Calculated properties

- amorphous In-Ga-Zn oxide (In:Ga:Zn = 3:2:1), Ga atom (bonded to 4 O; 3.58 Å from the defect) at interstitial H (charge -1; as H on metal; nearest metals In at 1.8 Å, In at 1.9 Å, Ga at 2.9 Å, Ga at 3.0 Å and Ga at 3.1 Å): HSE06 on r²SCAN geometries (remark: such values missed their lab check; a learned potential made the glass; usually not the lowest form at this charge; includes a lasting rearrangement of the glass; the sign means little, as η is near 1) ⁷¹Ga QCC (C_Q) -21.3 MHz
- amorphous Ga-Zn oxide (Ga:Zn = 2:1), Ga atom (bonded to 5 O; 2.73 Å from the defect) at interstitial H (charge -1; as a hydroxyl; nearest metals Zn at 2.2 Å, Zn at 2.5 Å, Ga at 2.5 Å, Ga at 2.7 Å and Ga at 2.7 Å): HSE06 on r²SCAN geometries (remark: such values missed their lab check; a learned potential made the glass; the structure isn't a minimum in HSE06; metals trap two of the electrons; includes a lasting rearrangement of the glass) ⁷¹Ga QCC (C_Q) -18.2 MHz
- amorphous oxide with a metal composition of In:Ga:Zn = 10:1:1, Ga atom (neighbours O at 1.81, 1.81, 1.91 and 2.00 Å; nearest metal In at 2.85 Å; 2.14 Å from the defect) at an O vacancy (charge +2; the missing O was bonded to 2 In and 1 Ga; nearest metals Ga at 2.1 Å, In at 2.4 Å, In at 2.4 Å, Zn at 2.9 Å and In at 3.5 Å): HSE06 on r²SCAN geometries (remark: such values missed their lab check; a learned potential made the glass; the sign means little, as η is near 1) ⁷¹Ga QCC (C_Q) 40.7 MHz, electric field gradient asymmetry parameter 0.99
- amorphous GaZnO_x (Ga/Zn = 1/1), Ga atom (bonded to 4 O and 1 H; to 4 O without the defect; 1.78 Å from the defect) at an O vacancy holding one H (charge +1; as H on metal; the missing O was bonded to 1 Ga and 2 Zn; nearest metals Zn at 2.0 Å, Ga at 2.1 Å, Zn at 2.3 Å, Ga at 2.9 Å and Ga at 3.2 Å): LAK on r²SCAN geometries (remark: such values missed their lab check; a learned potential made the glass; the sign means little, as η is near 1) ⁷¹Ga QCC (C_Q) 22.4 MHz